First-principles data

With LDA, we obtain for Ge2Al2Te5 (P-3m1, no. 164) a Voigt–Reuss–Hill shear modulus of 20.20 GPa, a modulus of elasticity (Hill average) of 51.96 GPa, a second-order elastic constant C11 of 91.89 GPa, a second-order elastic constant C12 of 32.11 GPa, a second-order elastic constant C13 of 22.15 GPa and a second-order elastic constant C33 of 48.94 GPa.